Simulation summary

cubic diamond (carbon), point defect Zn_C, charge -1, spin 1/2, about C3v symmetry, nucleus: C with 3 C at 1.49 Å and 1 Zn at 1.85 Å, with the most spin by PBEsol on HSE06 geometries (remark: a mean over unlike nuclei or directions) -> ¹³C Fermi contact term a 53.5 MHz, ¹³C anisotropic hyperfine parameter b (A∥ = a + 2b) 42.9 MHz, N↑ − N↓ in the atom's Voronoi cell 0.350 electrons